Q: What does r2SCAN give for Ga4Al2N4SbP [Cm] (remark: doubtful: it includes the strain energy of another functional's geometry)?
A: The energy of mixing from Ga2AlN2P and Ga2AlN2Sb in the Cm structure is 34.30 meV/atom.